Within DFT-LDA, CoIrPt2Si2 [P-4m2] (remark: doubtful: it includes the strain energy of another functional's geometry) is found to have an excess enthalpy over a mechanical mixture of P4/nmm CoPtSi and P4/nmm IrPtSi of -8.691 meV/atom.